First-principles data

Task: estimate the r²SCAN result for Zn$_2$Pt$_3$Mg$_3$ [Immm, #71] (+0.5% (001) biaxial strain).
Answer: calculated band gap E$_g$ 0.00 eV

Q: What does LDA (VWN) give for Al$_5$PdY [P4/mmm, #123] (uniaxial strain ε = +1% along [100])?
A: The calculated band gap E$_g$ is 0.00 eV.